Calculated properties

r²SCAN+rVV10 on rescaled r²SCAN geometries gives C trapped at a vacancy of Pd in Pd2Si (space group P-62m, no. 189) (the lowest of the inequivalent Pd sites) (remark: not checked against measurements) a base-10 logarithm of the number of vacancies per host atom needed to bind half of the carbon atoms at 100 °C of -4.3, a base-10 logarithm of the number of vacancies per host atom needed to bind half of the carbon atoms at 400 °C of -2.9 and a base-10 logarithm of the number of vacancies per host atom needed to bind half of the carbon atoms at 800 °C of -2.2.
HSE06 hybrid DFT predicts that a defect pair of a Hf substitutional on Al and an Al vacancy in wurtzite AlN (charge -1, spin 1/2, about C1 symmetry, nucleus: Hf with 5 N at 1.93 to 2.54 Å, part of the defect, 4.3 Å from the atom with the most spin) has a spin-up minus spin-down electron count in the atom's Voronoi cell of 0.001 electrons and a d-orbital spin population in the atom's PAW sphere of 0.001 electrons.
optB88-vdW//rev-vdW-DF2 predicts that the reaction Ti(CH3CH(CH2)O)* → Ti* + CH3CH(CH2)O* on Si/Ti-terminated C54-TiSi2(131) (axes a < b < c) (remark: the same calculation in rev-vdW-DF2 missed its lab check) has an activation energy (Ea) relative to the adsorbed reactant state of 0.89 eV.
r2SCAN meta-GGA gives an O atom (bonded to 3 In; 3.46 Å from the defect) at an O vacancy (charge +2; the missing O was bonded to 3 In; nearest metals In at 2.3 Å, In at 2.5 Å, In at 3.2 Å, In at 3.6 Å and In at 3.7 Å) in amorphous In-Zn oxide (In:Zn = 5:1) (remark: not checked against measurements; a learned potential made the glass; includes a lasting rearrangement of the glass; without the cell's charged background, about 0.2 eV higher per unit of positive charge; with the core hole its sign may differ) an initial-state O 1s core-level binding energy shift relative to the O average in the defect-free film of -0.46 eV and an initial-state O 1s core-level binding energy shift relative to the same atom in the defect-free structure of -0.34 eV.
r²SCAN on HSE06 geometries gives a defect pair of a C substitutional on B and a B vacancy in c-BN (charge 0, spin 1, about Cs symmetry, nucleus: N with 3 B at 1.51 to 1.52 Å, with the most spin) an e²Qq/h (¹⁴N) of 1.39 MHz and a spin-up minus spin-down electron count in the atom's Voronoi cell of 0.522 electrons.
binary-encounter-Bethe (BEB) theory on G0W0 levels//ωB97X-D3(BJ) predicts that gaseous Zr(OiPr) (name: isopropoxozirconium) (remark: not checked against measurements) has a total electron ionization cross section at 8 eV of 1.77 Å², a total electron ionization cross section at 10 eV of 3.36 Å², a total electron ionization cross section at 12 eV of 4.67 Å², a total electron ionization cross section at 15 eV of 6.68 Å², a total electron ionization cross section at 20 eV of 10.1 Å² and a total electron ionization cross section at 30 eV of 14.3 Å².
detailed balance with unit sticking on optB88-vdW//rev-vdW-DF2 gives Cu(P(CH3)3)(acac) adsorbed on Al/Cu-terminated θ-CuAl2(101) (acac: acetylacetonate) (remark: the same calculation in rev-vdW-DF2 missed its lab check on binding energies; some starts fell apart, so it may be short-lived) a log10(k_des/s⁻¹) at 200 °C of -10.9, a log10(k_des/s⁻¹) at 300 °C of -5.8 and a log10(k_des/s⁻¹) at 400 °C of -2.2.
r²SCAN with HSE06 band edges predicts that a Cr substitutional on Zn in ordered Mg0.125Zn0.875Se (space group F-43m, no. 216) (an ordered alloy, on the 4b site with 4 Se neighbours at a mean 2.47 Å) (remark: less sure for a partly filled d or f shell; the host's gap may be too narrow; this method missed its lab check) has an ε(+/0) − Ev of 0.85 eV, an Ec − ε(+/0) of 1.65 eV, an ε(0/-) − Ev of 2.09 eV and an Ec − ε(0/-) of 0.41 eV.
r²SCAN+rVV10 on r²SCAN geometries gives La_i in amorphous Nb2O5 (Fermi level at mid-gap) (remark: not checked against measurements; a learned potential made the glass) a lowest-energy charge state of 3 e.
rev-vdW-DF2 predicts that the surface reaction Rh(CH2CHCH2)(CO)2* → Rh(CH2CHCH)(CO)2* + H* on RhAl (110), Al/Rh-terminated, carrying 7.9 H per nm² beforehand (1.01 nm² cell) has a breaking C-H bond distance at the TS of 1.67 Å, a magnitude of the TS imaginary frequency with the slab atoms held fixed of 792 1/cm, a Q_ads^TS (Bader, net) of -0.96 e and a ΔZPE‡ (forward) of -0.19 eV.
HSE06 on r²SCAN geometries predicts that the O atom (of those within 4 Å) whose 1s level changes most at interstitial H (charge -1) in amorphous phase of In-Ga-Zn-O with 3:2:1 cation stoichiometry (remark: such values missed their lab check; a learned potential made the glass; some sites aren't minima in HSE06; some sites include a lasting rearrangement of the glass; most sites probably have a lower form) has a mean absolute ¹⁷O NQCC (C_Q) for the 6 sites with a first coordination shell of 3 In and 1 Zn of 2.31 MHz.
ωB97M-V/SMD//B3LYP-D4 predicts that the aqueous cleavage of the Sn-O bond of Sn(OH)2F-OSn(OH)3 (a cluster model of SnO2) by HF2⁻ (3 further explicit waters, etchant at 1 mol/L, a path on which the metal first binds the new group) (remark: this method missed its lab check; includes the metal's uptake of water; the metal may hold too few waters; forms with a further bridge, which can be much lower, were left out) has a relative electronic energy of the product complex (separated reactants set to zero) of -233.9 kJ mol⁻¹.